Calculated properties

gas-phase dissociative electron attachment e⁻ + Si(nPr)F2 → SiF2 + nPr⁻; CCSD(T)//ωB97X-D3(BJ) (remark: not checked against measurements); thermodynamic energy threshold E_thr at 0 K: 1.63 eV
h-BN-like AlN with 16.7% Gd substitution on the cation sublattice, layers constrained to be planar, wz (0001) in-plane lattice, ε_∥ = 0%, 1 SQS, Al40Gd8N48; PBEsol (remark: not checked against measurements); lattice parameter a: 3.234 Å; unit-cell parameter c: 4.714 Å